First-principles data

Task: estimate the PET-MAD-S 1.6+D3(BJ) (machine-learned potential) result for CuCl (P4/nmm).
Answer: lowest ω_opt(Γ) (< 0 if imaginary) 20.15 cm-1

Task: estimate the GGA-PBE result for AlBP2 (R3m).
Answer: lowest ω_opt(Γ) (< 0 if imaginary) 137.7 cm-1